Simulation summary

When KCuFeS2 (space group #119) is calculated with r2SCAN meta-GGA, the electron effective mass in the ab plane is 1.1 m_0 and the electron m* (∥ c) is 1.0 m_0.
When Ni3Mn3S8 (space group #166) is calculated with r2SCAN meta-GGA, the logarithmic volume derivative of the magnetic moment is 2.04 and the incompressibility K is 72.8 GPa.
When SnICl (space group #62) is calculated with r2SCAN+rVV10, the electron effective mass is 0.51 m_0.
We ran r2SCAN+U+rVV10 on LiMnInI4 (space group #11) and found that its Mn 3d orbital occupancy per atom is 5.3, its normalized first moment of the occupied Mn 3d projected density of states about the VBM is -4.02 eV, its In 5s orbital occupancy per atom is 2.0, its normalized first moment of the occupied In 5s projected density of states about the VBM is -2.75 eV, its In 5p orbital occupancy per atom is 0.9 and its I 5p orbital occupancy per atom is 5.5.